First-principles data

When tetragonal ZnZr$_2$Mg (P4/mmm) is calculated with DFT-PBEsol, the basal-plane ρλ is 8.092 10⁻¹⁶ Ω m², the c-axis resistivity scaling figure of merit (ρ$_{0λ}$) is 16.74 10⁻¹⁶ Ω m², the Poisson's ratio from the Hill-averaged bulk and shear moduli is 0.338, the longitudinal sound velocity v$_l$ (polycrystalline) is 4.713 km s⁻¹, the polycrystalline transverse sound velocity is 2.333 km s⁻¹ and the Debye temperature from elastic constants is 290.6 K.

When perovskite MgGeO3 (Pnma) is calculated with MACE-MPA-0 (machine-learned potential), the wavenumber of the lowest-lying optical phonon at the Brillouin zone centre (negative if imaginary) is -57.60 cm⁻¹.

When hexagonal Al$_2$AuAgO$_4$ (P$\bar{6}$m2) (+2% [0001] uniaxial strain) is calculated with DFT-PBEsol, the wavenumber of the lowest-lying optical phonon at the Brillouin zone centre (negative if imaginary) is 59.51 cm⁻¹, the orientation-averaged phonon thermal conductivity at 300 K is 32.50 W m⁻¹ K⁻¹, the basal-plane (⊥ c) lattice thermal conductivity at T = 300 K is 37.54 W m⁻¹ K⁻¹, the κ$_L$,c(300 K) is 22.41 W m⁻¹ K⁻¹ and the average κ$_L$ at 300 K (isotopically pure) is 32.71 W m⁻¹ K⁻¹.

When ZrAl3-type InPd$_3$ (I4/mmm) (-1% [001] uniaxial strain) is calculated with DFT (r2SCAN), the a is 4.104 Å, the lattice parameter c is 15.15 Å, the volumetric mass density is 11.29 g/cm3, the average nearest-neighbor distance is 2.788 Å, the shortest In–X distance (X in the first shell) is 2.790 Å and the longest In–neighbour distance in the first coordination sphere is 2.902 Å.

We ran DFT (r2SCAN) on tetragonal AuLuO (P4/nmm) and found that its formation enthalpy is -2.42 eV per atom.

When orthorhombic SnZnZrMg (Pmmm) is calculated with DFT-PBEsol (remark: without LO-TO splitting), the highest-frequency Γ mode without LO–TO splitting is 301 cm⁻¹.

We ran hybrid DFT (HSE06) on chalcopyrite CdSiAs$_2$ (+1% isotropic strain within the (100) plane) (remark: without LO-TO splitting) and found that its highest-frequency Γ mode without LO–TO splitting is 390 cm⁻¹.

When Ga3AlP4 (Cm) is calculated with DFT (LDA), the calculated bandgap is 0.66 eV.